compound; symmetry; system; theory; result
BaPtAl6; P4/mmm; neutral H interstitial, 32-atom cell; DFT (PBEsol); average DOS within approximately ±0.4 eV of the Fermi level 0.297 states/eV per atom
calcium manganese fluoride CaMnF6; C2/m, No. 12; (010) facet, thickness t = 8.6 Å; hybrid DFT (HSE06); net magnetization 0.38 μ_B/atom